When the (015) surface of MoPt2 [Immm] is calculated with r2SCAN+rVV10, the surface energy is 2.96 J/m².
We ran r²SCAN on ScIn2S4 [C2/m, monoclinic] and found that its shear modulus is 19 GPa and its Young's modulus is 50 GPa.